Calculated properties

Calculations on tetragonal CaN₂Si (space group I4̄2d) with DFT-HSE06 yield a magnetic moment of 0.00 μB per atom. Calculations on trigonal AgBiCs₂I₆ (space group P3̄m1) with r2SCAN+rVV10 yield a magnetic moment of 0.00 μB per atom.